Simulation summary

| compound | space group | system | theory | remark | result |
|---|---|---|---|---|---|
| CrO₂ | #62 | S substitutional on O (site 2 of 2), 12.5% S | DFT (LDA) | - | density of states N(E) averaged over approximately E_F ± 0.4 eV 0.422 states/eV per atom; spin polarization near the Fermi level 88.17 %; highest spin moment of any atom 2.131 μB |
| La₅Sn₃O | #193 | C substitutional on O, 1 in 4 | hybrid DFT (HSE06) | - | density of states N(E) averaged over approximately E_F ± 0.4 eV 0.359 states/eV per atom |
| GdNiAl | #189 | - | DFT (PBEsol) | - | density of states N(E) averaged over approximately E_F ± 0.4 eV 0.738 states/eV per atom; spin polarization near the Fermi level -1.17 %; highest spin moment of any atom 6.817 μB |
| Y₃LuZn₄P₄O₄ | #6 | - | MACE-MPA-0+D3(BJ) (machine-learned potential) | - | isotropic shear modulus μ (Hill approximation) 52.87 GPa; E_VRH 135.9 GPa; highest Γ-point phonon frequency of the simulation cell 451.5 cm⁻¹; ΔE_mix vs. R3̄m LuZnPO and R3̄m YZnPO -3.113 meV atom⁻¹; VRH Poisson's ratio 0.285; v_L (polycrystal) 5.548 km s⁻¹ |
| Ba2Pd3Ga4Sn | C222 | Al substituting for Ga (site 1 of 3), 1 in 12 | HSEsol | - | density of states N(E) averaged over approximately E_F ± 0.4 eV 0.450 states/eV per atom |
| Zr₈In₂C₃N₃ | #164 | neutral C vacancy defect (site 2 of 2), 48-atom cell, from the pure elements | DFT (r2SCAN) | - | formation energy 2.9 eV |
| Si₂CGe | #6 | neutral Si vacancy defect (site 8 of 8), 32-atom cell, from the pure elements | r2SCAN+SOC | doubtful: it includes the strain energy of another functional's geometry | formation energy 1.6 eV |
| SrSn₂Te₃ | #12 | P substitutional on Te (site 1 of 2), 1 in 15 | hybrid DFT (HSE06) | - | calculated largest E_g near the Fermi energy 1.022 eV; calculated highest occupied to lowest unoccupied eigenvalue gap 0.000 eV |